Computed values

MgY3N (R-3c), (10-10) surface, 7.9 Å film; r²SCAN+D3(BJ); DOS within ~0.2 eV of EF: 0.823 states/eV per atom
HfZrNb₂Sn₂ (I4mm); SOGGA; DOS within ~0.2 eV of EF: 0.553 states/eV per atom
MgRuCoGe (F4̄3m), (110) slab, d_slab = 14.6 Å; DFT (r2SCAN); DOS within ~0.2 eV of EF: 0.623 states/eV per atom
TiTaNi2Si2 (Amm2), (010) surface, 7.9 Å film; DFT (r2SCAN); DOS within ~0.2 eV of EF: 0.691 states/eV per atom
SrZn2, (10-11) film, about 14 Å thick, with Ca for the outermost Sr; hybrid DFT (HSE06); DOS within ~0.2 eV of EF: 0.626 states/eV per atom
AgCu2Al2 (P4/mbm), (100) surface, 7.1 Å film; DFT (r2SCAN); DOS within ~0.2 eV of EF: 0.221 states/eV per atom
MgGdAg (P6̄2m), (101̄0) slab, d_slab = 13.2 Å; DFT (r2SCAN) (remark: not the ground state); DOS within ~0.2 eV of EF: 0.743 states/eV per atom; spin polarization near EF: 29.71 %
HoCoGe₂ (Cmcm); N12; DOS within ~0.2 eV of EF: 1.153 states/eV per atom; spin polarization near EF: -53.25 %; largest atomic spin magnetic moment: 3.434 μ_B
Ca3Pd4Bi2 (C2/m); r²SCAN+SOC; DOS within ~0.2 eV of EF: 0.318 states/eV per atom
Ta₄Cr (I4/m), (100) slab, d_slab = 3.6 Å; DFT (r2SCAN); DOS within ~0.2 eV of EF: 1.000 states/eV per atom; spin polarization near EF: -12.36 %; largest atomic spin magnetic moment: 3.893 μ_B
In₃Ga₂Sn₂ (C2/m), (100) slab, d_slab = 10.2 Å; DFT-PBEsol (remark: doubtful); DOS within ~0.2 eV of EF: 0.438 states/eV per atom
Ti₅MoZn₄ (P4/mmm), (110) slab, d_slab = 6.7 Å; hybrid DFT (HSE06); DOS within ~0.2 eV of EF: 0.628 states/eV per atom
CrAl, (110)-oriented slab, thickness ≈ 11 Å; WC (remark: doubtful); DOS within ~0.2 eV of EF: 0.801 states/eV per atom; spin polarization near EF: 1.62 %; largest atomic spin magnetic moment: 2.236 μ_B
SrMg₂Zn₂ (I4/mmm), (100) slab, d_slab = 13.3 Å; optB88-vdW; DOS within ~0.2 eV of EF: 0.618 states/eV per atom
Y₃C, (112̄0)-oriented slab, t ≈ 7 Å, outermost Y atoms replaced with La; hybrid DFT (HSE06); DOS within ~0.2 eV of EF: 0.618 states/eV per atom
PdAg₃ (Pmmn), (100) slab, d_slab = 7.0 Å; r²SCAN+SOC (remark: doubtful); DOS within ~0.2 eV of EF: 0.310 states/eV per atom
CaNiGe (P4/nmm), (100) slab, d_slab = 8.3 Å; HISS; DOS within ~0.2 eV of EF: 0.451 states/eV per atom
Au₂Sn₃ (R3̄c), (101̄1) slab, d_slab = 11.7 Å; DFT-PBEsol; DOS within ~0.2 eV of EF: 0.465 states/eV per atom
Ca₄Mg (I4/m); hybrid DFT (HSE06); DOS within ~0.2 eV of EF: 0.884 states/eV per atom
CaLaSi₂ (Cmcm); DFT-PBEsol; DOS within ~0.2 eV of EF: 0.575 states/eV per atom; GH: 42.64 GPa; modulus of elasticity (Hill average): 102.9 GPa; ν_VRH: 0.206; longitudinal sound speed in the polycrystalline material: 5.321 km s⁻¹; transverse elastic wave velocity in the polycrystal: 3.236 km s⁻¹
W₂Mo (Cmcm); r²SCAN+rVV10; DOS within ~0.2 eV of EF: 0.442 states/eV per atom
VHf3NbC5 (Imm2), (010) surface, 4.5 Å film; hybrid DFT (HSE06) (remark: doubtful); DOS within ~0.2 eV of EF: 0.337 states/eV per atom
CaHf4Zn5 (P4/mmm), (110) surface, 9.4 Å film; DFT (LDA); DOS within ~0.2 eV of EF: 0.834 states/eV per atom
VCrMnGe (F-43m), (110) surface, 8.1 Å film; DFT (r2SCAN) (remark: doubtful); DOS within ~0.2 eV of EF: 0.524 states/eV per atom; spin polarization near EF: -1.63 %; largest atomic spin magnetic moment: 3.249 μ_B